DFT results

## YbCuPbSe3 (Cmcm), neutral Va(Pb), 36-atom cell
PBEsol results
remark: doubtful
density of states within about 0.4 eV of the Fermi level: 2.159 states/eV per atom

## Ir2Al3 (P-3m1), neutral Ir interstitial, 45-atom cell
r2SCAN+SOC results
density of states within about 0.4 eV of the Fermi level: 0.419 states/eV per atom

## PdPtSn (P21/m)
PBEsol results
density of states within about 0.4 eV of the Fermi level: 0.278 states/eV per atom

## Mg3Ge2 (P4_32_12), In(Ge), 1 in 16
LDA results
density of states within about 0.4 eV of the Fermi level: 0.310 states/eV per atom